First-principles data

YAlSn in P-6m2, #187
functional: DFT (LDA)
density of states N(E) averaged over approximately E_F ± 0.2 eV: 0.180 states/eV per atom
mean Fermi speed: 4.522 10⁵ m/s

Pd7Au in Fm-3m, #225
functional: hybrid DFT (HSE06)
remark: without LO-TO splitting
highest Γ-point phonon frequency: 215 cm⁻¹